Relaxed structures from a DFT study of an ordered monolayer of the carboxylic acid C3H6O2 (R-COOH → RCOO* + H*, R = ethyl, H* on a surface anion) on bare wurtzite ZnO(10-10)

They can include metastable forms, forms that only their symmetry keeps from distorting, and reference structures, such as a clean host or a free molecule. Many lattices were held, and may come from another functional. Learned potentials proposed many of the starting structures, and made any amorphous part.

A slab (9 C, 18 H, 38 O and 32 Zn atoms), relaxed in rev-vdW-DF2 with the first 32 atoms held:
97
Lattice="-6.4513 5.1962 0 -6.4513 -5.1962 0 0 0 36" pbc="T T F"
O -8.066 -3.225 1
O -4.84 -3.225 1
O -8.066 1.972 1
O -4.84 1.971 1
Zn -11.295 0.163 1.344
Zn -8.07 0.163 1.344
Zn -4.844 0.163 1.344
Zn -1.618 0.163 1.344
Zn -6.453 -2.618 1.815
Zn -9.678 2.578 1.815
Zn -6.453 2.578 1.815
Zn -3.227 2.578 1.815
O -9.682 -0.655 1.964
O -6.457 -0.655 1.964
O -3.231 -0.655 1.964
O -6.457 4.541 1.964
O -6.449 -3.255 3.765
O -9.674 1.941 3.765
O -6.449 1.941 3.765
O -3.223 1.941 3.765
Zn -9.678 -0.017 3.878
Zn -6.452 -0.017 3.878
Zn -3.227 -0.017 3.878
Zn -6.452 5.179 3.878
Zn -8.061 -2.64 4.675
Zn -4.836 -2.64 4.675
Zn -8.061 2.556 4.675
Zn -4.836 2.556 4.675
O -11.29 -0.666 4.758
O -8.065 -0.666 4.758
O -4.839 -0.666 4.758
O -1.613 -0.666 4.758
O -8.08 -3.252 6.585
O -4.829 -3.257 6.599
Zn -8.072 -0.028 6.647
Zn -4.826 -0.021 6.636
Zn -1.629 -0.036 6.642
O -8.063 1.953 6.605
O -4.817 1.96 6.61
Zn -11.271 -0.048 6.656
Zn -6.462 -2.663 7.559
O -6.441 -0.667 7.571
O -3.236 -0.692 7.607
O -9.658 -0.635 7.644
Zn -9.677 2.505 7.617
Zn -6.443 2.55 7.588
Zn -3.204 2.571 7.618
O -6.464 4.535 7.567
O -6.491 -3.218 9.447
Zn -6.475 -0.054 9.419
Zn -12.831 -0.011 9.434
Zn -3.23 0.002 9.43
O -9.681 1.93 9.545
O -6.447 1.906 9.476
O -3.177 1.941 9.5
Zn -9.746 -0.09 9.584
O -11.35 -0.68 10.432
O -8.031 -0.716 10.446
O -4.838 -0.704 10.435
O -1.625 -0.722 10.363
Zn -4.884 -2.736 10.482
Zn -8.041 2.449 10.508
Zn -4.831 2.611 10.481
Zn -8.071 -2.727 10.674
H -1.479 -0.299 11.252
H -4.861 -0.206 11.298
H -7.941 -0.315 11.404
O -7.243 -4.062 12.068
O -4.747 1.415 12.115
O -5.125 -3.31 12.346
O -9.404 -2.472 12.396
O -7.861 2.4 12.443
C -6.093 -4.088 12.639
O -7.655 0.167 12.789
C -3.713 1.804 12.802
C -7.665 1.357 13.186
H -6.228 4.315 13.306
H -2.836 -0.841 13.396
H -10.223 -0.274 13.532
H -4.591 -0.71 13.698
C -12.359 0.085 13.737
C -3.598 -0.404 14.061
C -3.474 1.122 14.131
C -10.949 0.006 14.308
H -6.655 -4.881 14.52
H -2.484 1.436 14.495
H -10.642 0.973 14.735
C -7.446 1.653 14.66
H -6.587 2.345 14.725
H -4.225 1.525 14.836
H -8.318 2.24 14.999
H -10.903 -0.75 15.109
H -3.456 -0.844 15.06
H -6.356 -0.152 15.196
H -8.102 -0.259 15.459
C -7.237 0.417 15.525
H -7.095 0.701 16.579

A slab (9 C, 18 H, 38 O and 32 Zn atoms), relaxed in rev-vdW-DF2 with the first 32 atoms held:
97
Lattice="-9.677 5.1962 0 -3.2257 -5.1962 0 0 0 36" pbc="T T F"
O -4.84 -3.225 1
O -11.292 1.971 1
O -8.066 1.971 1
O -4.84 1.972 1
Zn -11.295 0.163 1.344
Zn -8.07 0.163 1.344
Zn -4.844 0.163 1.344
Zn -1.618 0.163 1.344
Zn -6.453 -2.618 1.815
Zn -3.227 -2.618 1.815
Zn -9.678 2.578 1.815
Zn -6.453 2.578 1.815
O -9.682 -0.655 1.964
O -6.457 -0.655 1.964
O -3.231 -0.655 1.964
O -9.682 4.541 1.964
O -6.449 -3.256 3.765
O -3.223 -3.256 3.765
O -9.674 1.941 3.765
O -6.449 1.941 3.765
Zn -9.678 -0.017 3.878
Zn -6.452 -0.017 3.878
Zn -3.227 -0.017 3.878
Zn -9.678 5.179 3.878
Zn -4.836 -2.64 4.675
Zn -11.287 2.556 4.675
Zn -8.061 2.556 4.675
Zn -4.836 2.556 4.675
O -11.29 -0.666 4.758
O -8.065 -0.666 4.758
O -4.839 -0.666 4.758
O -1.613 -0.666 4.758
O -4.849 -3.242 6.613
Zn -8.076 -0.027 6.64
Zn -4.838 -0.04 6.639
O -8.051 1.949 6.588
O -4.846 1.94 6.609
O -11.299 1.952 6.587
Zn -11.289 -0.033 6.653
Zn -1.61 -0.033 6.651
Zn -9.673 2.573 7.544
Zn -6.466 -2.662 7.6
Zn -3.224 -2.669 7.598
O -9.668 -0.673 7.589
O -6.457 -0.673 7.586
O -3.23 -0.667 7.606
Zn -6.459 2.544 7.609
O -9.682 4.564 7.619
Zn -6.444 -0.008 9.418
O -9.668 1.91 9.386
O -3.203 -3.252 9.513
O -6.473 -3.244 9.529
Zn -9.764 -0.06 9.477
Zn -3.215 -0.028 9.461
O -6.458 1.946 9.522
Zn -9.576 5.138 9.545
O -8.039 -0.683 10.405
O -4.841 -0.7 10.382
O -1.608 -0.681 10.403
Zn -11.229 2.513 10.438
Zn -4.82 -2.723 10.511
O -11.26 -0.713 10.472
Zn -8.124 2.579 10.494
Zn -4.852 2.486 10.56
H -4.994 -0.328 11.342
H -8.053 -0.23 11.287
H -1.677 -0.342 11.411
O -8.56 1.435 12.101
O -10.769 1.944 12.268
O -4.805 -2.937 12.423
O -5.17 2.397 12.474
C -9.735 1.302 12.624
O -5.522 0.164 12.665
O -1.864 0.035 12.779
C -5.542 1.334 13.119
C -5.01 -3.965 13.171
H -11.793 -0.524 13.205
H -9.256 -0.584 13.469
C -9.858 0.298 13.752
C -11.295 -0.087 14.084
H -11.876 0.792 14.396
H -6.987 2.156 14.413
C -6.053 1.577 14.528
C -5.173 -3.661 14.649
H -9.346 0.739 14.628
H -6.036 -2.977 14.73
H -6.99 -0.364 14.798
H -11.315 -0.824 14.903
H -4.3 -3.056 14.952
H -5.344 2.253 15.036
H -2.977 -0.301 15.188
C -6.293 0.302 15.329
H -5.357 -0.256 15.473
H -1.232 -0.346 15.477
C -2.12 0.301 15.526
H -6.712 0.537 16.319
H -2.283 0.589 16.576

A slab (9 C, 18 H, 38 O and 32 Zn atoms), relaxed in rev-vdW-DF2 with the first 32 atoms held:
97
Lattice="-9.677 5.1962 0 -3.2257 -5.1962 0 0 0 36" pbc="T T F"
O -4.84 -3.225 1
O -11.292 1.971 1
O -8.066 1.971 1
O -4.84 1.972 1
Zn -11.295 0.163 1.344
Zn -8.07 0.163 1.344
Zn -4.844 0.163 1.344
Zn -1.618 0.163 1.344
Zn -6.453 -2.618 1.815
Zn -3.227 -2.618 1.815
Zn -9.678 2.578 1.815
Zn -6.453 2.578 1.815
O -9.682 -0.655 1.964
O -6.457 -0.655 1.964
O -3.231 -0.655 1.964
O -9.682 4.541 1.964
O -6.449 -3.256 3.765
O -3.223 -3.256 3.765
O -9.674 1.941 3.765
O -6.449 1.941 3.765
Zn -9.678 -0.017 3.878
Zn -6.452 -0.017 3.878
Zn -3.227 -0.017 3.878
Zn -9.678 5.179 3.878
Zn -4.836 -2.64 4.675
Zn -11.287 2.556 4.675
Zn -8.061 2.556 4.675
Zn -4.836 2.556 4.675
O -11.29 -0.666 4.758
O -8.065 -0.666 4.758
O -4.839 -0.666 4.758
O -1.613 -0.666 4.758
O -4.844 -3.261 6.589
Zn -8.079 -0.028 6.639
Zn -4.85 -0.031 6.641
O -8.062 1.95 6.595
O -4.868 1.947 6.581
O -11.27 1.955 6.613
Zn -1.613 -0.053 6.655
Zn -11.284 -0.029 6.655
Zn -6.474 -2.669 7.553
Zn -3.23 -2.658 7.578
O -9.671 -0.66 7.634
O -6.465 -0.673 7.59
O -3.248 -0.667 7.585
Zn -9.652 2.546 7.624
Zn -6.459 2.538 7.614
O -9.664 4.537 7.604
O -6.528 -3.25 9.433
Zn -6.498 -0.022 9.425
O -3.255 -3.254 9.48
Zn -9.66 -0.025 9.491
Zn -3.16 -0.036 9.467
Zn -0.102 -0.048 9.497
O -9.603 1.933 9.525
O -6.473 1.931 9.492
Zn -4.898 -2.737 10.41
Zn -1.612 -2.59 10.45
O -11.305 -0.673 10.426
O -4.866 -0.693 10.402
O -1.646 -0.682 10.429
O -8.054 -0.756 10.484
Zn -4.893 2.413 10.624
Zn -8.084 2.51 10.702
H -4.811 -0.325 11.316
H -11.354 -0.159 11.279
H -7.857 -0.324 11.389
O -11.328 1.424 12.077
O -4.072 1.346 12.189
O -6.668 2.424 12.167
O -5.163 -3.089 12.324
O -9.375 2.437 12.533
O -7.242 0.304 12.721
C -2.931 1.444 12.77
C -10.306 1.642 12.842
C -6.787 1.44 13.013
H -1.727 -0.975 13.093
H -3.472 -1.253 13.354
C -2.562 -0.812 13.791
H -8.563 4.569 13.829
H -9.401 0.17 14.04
C -2.737 0.691 14.067
C -10.24 0.882 14.151
C -6.381 1.739 14.44
H -5.429 2.295 14.406
C -11.525 0.162 14.55
H -2.695 -4.333 14.602
H -5.068 -4.103 14.564
H -2.348 -1.346 14.731
H -3.609 0.859 14.716
H -7.131 2.462 14.814
H -5.625 -0.246 14.924
H -9.915 1.603 14.922
C -6.309 0.51 15.34
H -7.295 0.032 15.435
H -11.406 -0.309 15.539
H -5.959 0.782 16.348

A slab (6 C, 12 H, 28 O and 24 Zn atoms), relaxed in rev-vdW-DF2 with the first 24 atoms held:
70
Lattice="-6.4513 5.1962 0 -3.2257 -5.1962 0 0 0 36" pbc="T T F"
O -4.84 -3.225 1
O -8.066 1.972 1
O -4.84 1.972 1
Zn -8.07 0.163 1.344
Zn -4.844 0.163 1.344
Zn -1.618 0.163 1.344
Zn -3.227 -2.618 1.815
Zn -6.453 2.578 1.815
Zn -3.227 2.578 1.815
O -6.457 -0.655 1.964
O -3.231 -0.655 1.964
O -6.457 4.541 1.964
O -3.223 -3.256 3.765
O -6.449 1.941 3.765
O -3.223 1.941 3.765
Zn -6.452 -0.017 3.878
Zn -3.227 -0.017 3.878
Zn -6.452 5.179 3.878
Zn -4.836 -2.64 4.675
Zn -8.061 2.556 4.675
Zn -4.836 2.556 4.675
O -8.065 -0.666 4.758
O -4.839 -0.666 4.758
O -1.613 -0.666 4.758
O -4.845 -3.249 6.612
Zn -4.842 -0.029 6.641
Zn -1.607 -0.035 6.647
O -8.077 1.955 6.596
O -4.826 1.951 6.588
Zn -8.061 -0.029 6.651
Zn -6.445 2.577 7.543
Zn -3.233 -2.678 7.61
O -6.441 -0.666 7.588
O -3.229 -0.681 7.588
Zn -3.232 2.551 7.604
O -6.452 4.569 7.624
Zn -3.21 -0.001 9.413
O -6.448 1.916 9.39
Zn -6.538 -0.057 9.474
Zn -9.572 -0.048 9.545
O -3.238 1.954 9.519
O -3.229 -3.238 9.552
O -4.813 -0.678 10.399
O -1.613 -0.673 10.385
Zn -8.003 2.521 10.435
Zn -4.847 -2.711 10.544
O -8.034 -0.705 10.476
Zn -4.898 2.584 10.496
H -4.843 -0.227 11.281
H -1.717 -0.311 11.359
O -5.339 1.435 12.106
O -7.538 1.987 12.274
O -5.191 -2.811 12.454
C -6.515 1.329 12.635
O -2.064 0.135 12.732
C -2.192 1.315 13.147
H -8.571 -0.504 13.196
H -6.045 -0.54 13.527
C -6.658 0.343 13.777
C -8.102 -0.046 14.08
H -8.702 0.834 14.358
H -3.601 2.125 14.496
C -2.658 1.554 14.572
H -6.172 0.806 14.657
H -8.138 -0.766 14.912
H -3.571 -0.392 14.898
H -5.159 -2.958 15.047
C -2.847 0.278 15.386
H -1.901 -0.276 15.477
H -3.211 0.513 16.397

A slab (6 C, 12 H, 28 O and 24 Zn atoms), relaxed in rev-vdW-DF2 with the first 24 atoms held:
70
Lattice="9.677 0 0 0 5.1962 0 0 0 36" pbc="T T F"
O 1.611 1.972 1
O 4.837 1.972 1
O 8.062 1.972 1
Zn 1.607 0.163 1.344
Zn 4.833 0.163 1.344
Zn 8.059 0.163 1.344
Zn 3.224 2.578 1.815
Zn 6.45 2.578 1.815
Zn 9.676 2.578 1.815
O 3.22 4.541 1.964
O 6.446 4.541 1.964
O 9.671 4.541 1.964
O 0.003 1.941 3.765
O 3.228 1.941 3.765
O 6.454 1.941 3.765
Zn -0.001 5.179 3.878
Zn 3.225 5.179 3.878
Zn 6.45 5.179 3.878
Zn 1.616 2.556 4.675
Zn 4.841 2.556 4.675
Zn 8.067 2.556 4.675
O 1.612 4.53 4.758
O 4.838 4.53 4.758
O 8.064 4.53 4.758
O 1.6 1.943 6.582
O 4.856 1.952 6.597
O 8.07 1.954 6.614
Zn 1.606 5.163 6.639
Zn 4.856 5.163 6.649
Zn 8.057 5.166 6.649
Zn 0.015 2.524 7.604
Zn 3.22 2.546 7.56
Zn 6.453 2.557 7.61
O 3.219 4.534 7.559
O 9.674 4.52 7.612
O 6.466 4.55 7.63
O 3.179 1.932 9.425
Zn 3.313 5.16 9.434
O 0.044 1.921 9.517
O 6.447 1.963 9.521
Zn 0.011 5.151 9.453
Zn 6.332 5.179 9.525
Zn 4.773 2.613 10.434
O 1.627 4.437 10.41
O 4.803 4.526 10.447
O 8.051 4.502 10.44
Zn 8.074 2.484 10.5
Zn 1.636 2.439 10.627
H 1.718 4.913 11.28
H 8.09 4.94 11.331
O 2.309 1.181 12.092
O 8.183 1.421 12.191
O 4.45 1.894 12.279
O 0.126 2.939 12.479
C 3.508 1.105 12.58
C 9.145 1.948 12.896
H 5.756 4.67 13.004
H 3.267 4.293 13.223
C 3.749 0.014 13.603
C 5.22 4.965 13.918
H 0.216 0.309 13.98
C 9.439 1.288 14.225
H 5.7 0.677 14.311
H 3.182 0.295 14.51
H 1.621 2.334 14.639
H 8.473 1.055 14.704
H 5.323 4.157 14.659
C 0.67 2.103 15.139
H 0.199 3.06 15.413
H 0.884 1.549 16.065

A slab (6 C, 12 H, 28 O and 24 Zn atoms), relaxed in rev-vdW-DF2 with the first 24 atoms held:
70
Lattice="9.677 0 0 0 5.1962 0 0 0 36" pbc="T T F"
O 1.611 1.972 1
O 4.837 1.972 1
O 8.062 1.972 1
Zn 1.607 0.163 1.344
Zn 4.833 0.163 1.344
Zn 8.059 0.163 1.344
Zn 3.224 2.578 1.815
Zn 6.45 2.578 1.815
Zn 9.676 2.578 1.815
O 3.22 4.541 1.964
O 6.446 4.541 1.964
O 9.671 4.541 1.964
O 0.003 1.941 3.765
O 3.228 1.941 3.765
O 6.454 1.941 3.765
Zn -0.001 5.179 3.878
Zn 3.225 5.179 3.878
Zn 6.45 5.179 3.878
Zn 1.616 2.556 4.675
Zn 4.841 2.556 4.675
Zn 8.067 2.556 4.675
O 1.612 4.53 4.758
O 4.838 4.53 4.758
O 8.064 4.53 4.758
O 4.825 1.942 6.581
O 1.619 1.953 6.614
O 8.081 1.952 6.597
Zn 1.606 5.166 6.649
Zn 4.831 5.162 6.639
Zn 8.081 5.163 6.649
Zn 3.241 2.522 7.604
Zn 6.445 2.545 7.559
Zn 0.002 2.557 7.607
O 0.015 4.549 7.627
O 3.221 4.518 7.612
O 6.444 4.532 7.557
O 6.403 1.931 9.423
Zn 6.537 5.16 9.43
O 3.271 1.917 9.515
O 9.676 1.962 9.517
Zn 3.239 5.148 9.452
Zn 9.56 5.179 9.521
Zn 8.001 2.613 10.426
O 4.854 4.433 10.405
O 1.599 4.501 10.441
O 8.029 4.526 10.439
Zn 1.625 2.484 10.494
Zn 4.863 2.434 10.633
H 1.638 4.943 11.329
H 4.952 4.908 11.275
O 5.559 1.162 12.087
O 1.739 1.422 12.189
O 7.695 1.889 12.267
O 3.385 2.917 12.45
C 6.761 1.089 12.565
C 2.717 1.937 12.879
H 9 4.625 12.918
H 6.517 4.277 13.215
C 7.021 5.189 13.578
C 8.499 4.929 13.848
H 3.469 0.3 13.964
H 9 0.639 14.22
C 3.019 1.281 14.209
H 6.486 0.282 14.503
H 4.888 2.32 14.6
H 8.617 4.123 14.588
H 2.057 1.054 14.697
C 3.939 2.098 15.109
H 3.475 3.06 15.379
H 4.156 1.55 16.038

A slab (3 C, 6 H, 18 O and 16 Zn atoms), relaxed in rev-vdW-DF2 with the first 16 atoms held:
43
Lattice="-3.2257 5.1962 0 -3.2257 -5.1962 0 0 0 36" pbc="T T F"
O -4.84 1.972 1
O -1.615 1.972 1
Zn -4.844 0.163 1.344
Zn -1.618 0.163 1.344
Zn -3.227 -2.618 1.815
Zn -3.227 2.578 1.815
O -3.231 -0.655 1.964
O -3.231 4.541 1.964
O -3.223 -3.255 3.765
O -3.223 1.941 3.765
Zn -3.227 -0.017 3.878
Zn -3.227 5.179 3.878
Zn -4.836 2.556 4.675
Zn -1.61 2.556 4.675
O -4.839 -0.666 4.758
O -1.613 -0.666 4.758
Zn -4.844 -0.026 6.65
O -1.626 1.943 6.593
O -4.826 1.956 6.596
Zn -1.605 -0.041 6.651
Zn -3.229 -2.623 7.536
O -3.233 -0.633 7.614
Zn -3.224 2.527 7.617
O -3.216 4.514 7.597
O -3.226 -3.275 9.393
Zn -0.09 -0.055 9.475
Zn -3.126 -0.035 9.509
O -3.214 1.954 9.559
O -4.836 -0.678 10.418
Zn -1.666 -2.598 10.453
O -1.603 -0.686 10.474
Zn -1.555 2.484 10.459
H -4.859 -0.242 11.302
O -5.314 1.531 12.134
O -4.281 -3.087 12.341
C -3.214 -3.653 12.754
H -1.243 -0.821 13.156
H -2.73 4.003 13.3
C -3.581 4.494 13.797
C -3.296 -4.408 14.062
H -5.569 0.904 14.603
H -0.883 1.227 14.66
H -3.756 3.969 14.748

A slab (3 C, 6 H, 18 O and 16 Zn atoms), relaxed in rev-vdW-DF2 with the first 16 atoms held:
43
Lattice="6.4513 0 0 0 5.1962 0 0 0 36" pbc="T T F"
O 1.611 1.972 1
O 4.837 1.972 1
Zn 1.607 0.163 1.344
Zn 4.833 0.163 1.344
Zn 3.224 2.578 1.815
Zn 6.45 2.578 1.815
O 3.22 4.541 1.964
O 6.446 4.541 1.964
O 0.003 1.941 3.765
O 3.228 1.941 3.765
Zn 3.225 5.179 3.878
Zn 6.45 5.179 3.878
Zn 1.616 2.556 4.675
Zn 4.841 2.556 4.675
O 1.612 4.53 4.758
O 4.838 4.53 4.758
O 4.872 1.945 6.599
O 1.587 1.951 6.593
Zn 1.595 5.168 6.647
Zn 4.858 5.156 6.651
Zn 3.228 2.549 7.519
Zn 0.007 2.547 7.636
O 0.01 4.54 7.642
O 3.217 4.534 7.564
O 3.227 1.923 9.388
Zn 3.312 5.145 9.439
Zn 6.35 5.158 9.534
O 0.017 1.948 9.569
Zn 4.79 2.614 10.439
O 1.614 4.469 10.447
Zn 1.682 2.463 10.48
O 4.807 4.528 10.456
H 1.669 4.949 11.311
O 2.125 1.398 12.13
O 4.322 1.953 12.278
C 3.321 1.264 12.62
H 5.407 4.64 13.046
H 2.902 4.52 13.382
C 3.49 0.205 13.692
C 4.942 5.023 13.966
H 5.522 0.697 14.306
H 2.989 0.587 14.601
H 4.994 4.24 14.736

A slab (3 C, 6 H, 18 O and 16 Zn atoms), relaxed in rev-vdW-DF2 with the first 16 atoms held:
43
Lattice="-3.2257 5.1962 0 -3.2257 -5.1962 0 0 0 36" pbc="T T F"
O -4.84 1.972 1
O -1.615 1.972 1
Zn -4.844 0.163 1.344
Zn -1.618 0.163 1.344
Zn -3.227 -2.618 1.815
Zn -3.227 2.578 1.815
O -3.231 -0.655 1.964
O -3.231 4.541 1.964
O -3.223 -3.255 3.765
O -3.223 1.941 3.765
Zn -3.227 -0.017 3.878
Zn -3.227 5.179 3.878
Zn -4.836 2.556 4.675
Zn -1.61 2.556 4.675
O -4.839 -0.666 4.758
O -1.613 -0.666 4.758
O -1.6 1.943 6.593
O -4.85 1.953 6.595
Zn -4.836 -0.028 6.652
Zn -1.621 -0.041 6.651
Zn -3.223 2.573 7.534
Zn -3.226 -2.671 7.616
O -3.236 -0.684 7.594
O -3.221 4.564 7.618
O -3.221 1.921 9.391
Zn -3.137 -0.056 9.47
Zn -0.108 -0.035 9.516
O -3.229 -3.244 9.557
O -4.844 -0.677 10.412
Zn -1.664 2.489 10.449
O -1.632 -0.689 10.482
Zn -4.777 2.597 10.457
H -4.812 -0.243 11.297
O -4.34 1.513 12.123
O -2.145 2.076 12.323
C -3.204 1.493 12.724
H -3.385 -1.284 13.227
H -4.904 -0.506 13.746
C -3.837 -0.625 13.984
C -3.123 0.728 14.031
H -2.06 0.613 14.288
H -3.582 1.372 14.804
H -3.761 -1.136 14.956
